Simulation summary

Task: estimate the RPBE//r2SCAN+rVV10 result for a neutral B atom on In's site in adsorbate-free InN(10-10) (surface cell area 1.61 nm²) (remark: r2SCAN+rVV10 missed its lab check).
Answer: surface segregation energy from the 6th atomic layer, negative if favorable -2.52 eV, E_seg(6→2), negative = favourable -1.01 eV, segregation energy, 6th atomic layer → 3rd atomic layer (negative = favourable) -0.25 eV and fourth-layer segregation energy, referenced to the sixth layer, negative if favourable -0.13 eV

Q: What does HSE06-D3(BJ)//r2SCAN+rVV10 give for a neutral As atom on N's site in adsorbate-free AlN(10-10) (surface cell area 1.23 nm²) (remark: r2SCAN+rVV10 missed its lab check)?
A: The surface segregation energy from the 6th atomic layer, negative if favorable is -3.81 eV, the E_seg(6→2), negative = favourable is -1.30 eV and the fourth-layer segregation energy, referenced to the sixth layer, negative if favourable is -0.10 eV.

Q: What does r2SCAN+rVV10 give for a neutral O atom on P's site in clean InP(110) (1.47 nm² cell) (remark: this method missed its lab check)?
A: The surface segregation energy from the 6th atomic layer, negative if favorable is -0.75 eV, the E_seg(6→2), negative = favourable is -0.21 eV, the segregation energy, 6th atomic layer → 3rd atomic layer (negative = favourable) is 0.06 eV and the fourth-layer segregation energy, referenced to the sixth layer, negative if favourable is -0.05 eV.

Q: What does RPBE//r2SCAN+rVV10 give for a neutral C atom on Sb's site in adsorbate-free AlSb(110) (surface cell area 1.61 nm²) (remark: r2SCAN+rVV10 missed its lab check)?
A: The surface segregation energy from the 6th atomic layer, negative if favorable is 0.26 eV, the E_seg(6→2), negative = favourable is -0.31 eV, the segregation energy, 6th atomic layer → 3rd atomic layer (negative = favourable) is 0.12 eV and the fourth-layer segregation energy, referenced to the sixth layer, negative if favourable is -0.06 eV.